DFT results

crystal; symmetry; functional; remark; result
triclinic NaAlP2SeS5; No. 1; rVV10; doubtful; hole effective mass mh* harmonically averaged over directions 1.302 m0
tetragonal AgAlGeSe4; No. 82; TM; -; hole effective mass mh* harmonically averaged over directions 1.159 m0
cubic BaSrScSbO6; No. 216; r²SCAN+D3(BJ); -; "hole effective mass mh* harmonically averaged over directions 1.184 m0; maximum zone-centre phonon frequency ω_max of the modelled cell 795.4 cm^-1"
monoclinic Li2ZnBrCl3; No. 8; vdW-DF-cx; doubtful; hole effective mass mh* harmonically averaged over directions 2.048 m0
tetragonal Cs2K2Mg4Sb3As; No. 107; DFT (r2SCAN); -; "hole effective mass mh* harmonically averaged over directions 0.560 m0; maximum zone-centre phonon frequency ω_max of the modelled cell 288.1 cm^-1; excess enthalpy over a mechanical mixture of P4mm CsKMg2Sb2 and P4mm CsKMg2As2 10.86 meV atom⁻¹"
tetragonal AcAgOSe; No. 129; DFT (LDA); -; "hole effective mass mh* harmonically averaged over directions 0.348 m0; GH 38.37 GPa; Young's modulus (Voigt–Reuss–Hill average) 99.33 GPa; second-order elastic constant C11 158.3 GPa; second-order elastic constant C12 54.76 GPa"
monoclinic Ba5AsP7; No. 8; DFT (LDA); -; hole effective mass mh* harmonically averaged over directions 0.696 m0
triclinic TlGaCl5F; No. 1; BLYP; doubtful; hole effective mass mh* harmonically averaged over directions 2.336 m0
orthorhombic TaNbSb2O10; No. 38; DFT (r2SCAN); doubtful; hole effective mass mh* harmonically averaged over directions 8.175 m0
rhombohedral Sr2LaTaO6; No. 148; DFT (LDA); doubtful; hole effective mass mh* harmonically averaged over directions 3.090 m0
tetragonal PbSiS4; No. 82; DFT (LDA); doubtful: it relaxed to a cell whose proportions differ from the given one's by over 8%; "hole effective mass mh* harmonically averaged over directions 0.548 m0; GH 12.38 GPa; Young's modulus (Voigt–Reuss–Hill average) 31.39 GPa; second-order elastic constant C11 35.65 GPa; second-order elastic constant C12 6.48 GPa"
tetragonal Cs3Ag2Cl2Br3; No. 139; r²SCAN+D4; -; hole effective mass mh* harmonically averaged over directions 1.410 m0
tetragonal CsRbAgCl7; No. 119; DFT (PBEsol); doubtful; hole effective mass mh* harmonically averaged over directions 0.750 m0
tetragonal magnesium gallium selenide (MgGa2Se4); No. 111; r²SCAN-L; -; hole effective mass mh* harmonically averaged over directions 0.889 m0
rhombohedral MgPb2ZnTe4; No. 160; r²SCAN+rVV10+SOC; -; hole effective mass mh* harmonically averaged over directions 0.413 m0
monoclinic Li2CdSnSe2Te2; No. 5; TPSS; -; hole effective mass mh* harmonically averaged over directions 0.428 m0